Simulation summary

According to DFT-PBEsol, Y diffusion in bulk hcp Ru (remark: the same calculation in r2SCAN missed its lab check) has a substitutional yttrium energy relative to the most stable yttrium state there of 0.00 eV and an excess energy of the Y_Ru–V_Ru defect complex over the most favorable Y state there of 2.15 eV.